DFT results

crystal  symmetry  method  estimated energy of Ce³⁺'s lowest 4f-5d absorption [eV]
ordered LaBr1.5Cl1.5  P-6, hexagonal  PBEsol ΔSCF estimate, scaled to measurement  4.11
Br1 S1 Y1  Pmmn, orthorhombic  PBEsol ΔSCF estimate, scaled to measurement  3.19